Calculated properties

When a gas-phase ligand-exchange intermediate (reactants MoO2Br2 + AlH(CH3)2, products MoH(O)2Br + Al(CH3)2Br) (singlet state, after bond formation but before bond cleavage) is calculated with ωB97M-V//ωB97X-D3(BJ) (remark: not checked against measurements), the 298 K enthalpy referenced to the isolated reactants is -98.7 kJ/mol.
When the reactant complex of the gas-phase insertion MoH2Cp2 + SiF2 → MoH(SiHF2)Cp2 (spin singlet) is calculated with ωB97M-V//ωB97X-D3(BJ) (remark: not checked against measurements), the 298 K enthalpy referenced to the isolated reactants is -45.9 kJ/mol.
We ran ωB97M-V//ωB97X-D3(BJ) on the MoF5···SiCl2 reactant complex on the gas-phase insertion pathway to Mo(SiCl2F)F4 (spin multiplicity 2) (remark: not checked against measurements) and found that its 298 K enthalpy referenced to the isolated reactants is -94.0 kJ/mol.
We ran PBE0-D3(BJ)//ωB97X-D3(BJ) on an intermediate of the gas-phase oxidative addition RhCl3 + H2 → RhH2Cl3 (singlet, with both the old and the new bonds) (remark: not checked against measurements; a ground state's spin is unsure) and found that its 298 K enthalpy referenced to the isolated reactants is -31.8 kJ/mol.